Simulation summary

Crystal & Symmetry & System & Theory & Volume change [%] \\
\hline
FeNi9Zn2 & P4/mmm & at 5 GPa & DFT-r2SCAN & -2.400 \\
RbAlSe2O8 & P-3m1, #164 & at 16 GPa & DFT-r2SCAN & -22.30 \\
Rb2KNb3O9 & P3m1, #156 & at 3 GPa & DFT-HSE06 & -2.714 \\
Y3InN2 & P63/mmc, #194 & at 8 GPa & DFT-r2SCAN & -6.261 \\
CaRuC & P4/nmm & at 1.5 GPa & DFT-r2SCAN & -2.627 \\
Ca3In2O6 & I4/mmm, #139 & at 3 GPa & DFT-r2SCAN & -2.463 \\
Hg4Zn2S3Te3 & P3m1 & at 6 GPa & DFT-r2SCAN & -9.007 \\
FeN3O3Br & P63mc, #186 & at 2 GPa & HSE06+D3 & -12.79 \\